DFT results

Calculations on MgPdO3 (R3c) with r²SCAN with the gap of HSE06, with independent particles yield a film k at 193 nm of 1.75 and a film n at 193 nm of 0.79. With r²SCAN+rVV10 with the gap of HSE06, with independent particles, we obtain for indium gallium nitride (In4GaN5) (Cmc2_1, orthorhombic) a film k at 193 nm of 1.24 and a film n at 193 nm of 2.28. With r²SCAN with the gap of HSE06, with independent particles, we obtain for GaSnNbO6 (Pna21) a film k at 193 nm of 1.09 and a film n at 193 nm of 2.48. With r²SCAN with the gap of HSE06, with independent particles, we obtain for calcium aluminum carbide (CaAl2C2) (I4/mmm, tetragonal) a film k at 193 nm of 2.33 and a film n at 193 nm of 2.30. Calculations on In2HgS3I2 (C2, monoclinic) with r²SCAN+rVV10 with the gap of HSE06, with independent particles yield a film k at 193 nm of 1.39 and a film n at 193 nm of 2.32. With r²SCAN+rVV10 with the gap of HSE06, with independent particles, we obtain for sodium lithium telluride (NaLiTe) (Pnma, orthorhombic) a film k at 193 nm of 2.23 and a film n at 193 nm of 1.92. With r²SCAN, with independent particles, we obtain for hafnium indium boride (Hf2InB2) (P-6m2, hexagonal) a film k at 193 nm of 1.92, a film n at 193 nm of 1.81 and a thickness giving an optical density (OD) of 3 at a wavelength of 193 nm of 56 nm. With r²SCAN, with independent particles, we obtain for bcc elemental bismuth a film k at 193 nm of 2.12, a film n at 193 nm of 0.62 and a thickness giving an optical density (OD) of 3 at a wavelength of 193 nm of 55 nm. Calculations on B20 cobalt monogermanide with r²SCAN, with independent particles yield a film k at 193 nm of 3.11, a film n at 193 nm of 2.10 and a thickness giving an optical density (OD) of 3 at a wavelength of 193 nm of 33 nm. With r²SCAN, with independent particles, we obtain for Sc4NiN4H (Immm, orthorhombic) a film k at 193 nm of 1.60 and a film n at 193 nm of 2.24. With r²SCAN, with independent particles, we obtain for indium(III) nitride (F-43m, cubic) a film k at 193 nm of 1.28 and a film n at 193 nm of 2.05. Calculations on Pd8O4BrCl7 (Pmm2, orthorhombic) with r²SCAN with the gap of HSE06, with independent particles yield a film k at 193 nm of 1.16 and a film n at 193 nm of 2.20. Calculations on lead molybdenum oxide (Pb3MoO6) (C2/c, monoclinic) with r²SCAN with the gap of HSE06, with independent particles yield a film k at 193 nm of 1.30 and a film n at 193 nm of 2.17. With r²SCAN+rVV10 with the gap of HSE06, with independent particles, we obtain for LiGe3N4 (Aea2, orthorhombic) a film k at 193 nm of 0.90 and a film n at 193 nm of 2.59. Calculations on BiPtSbO6 (P312) with r²SCAN+rVV10 with the gap of HSE06, with independent particles yield a film k at 193 nm of 1.28 and a film n at 193 nm of 2.68.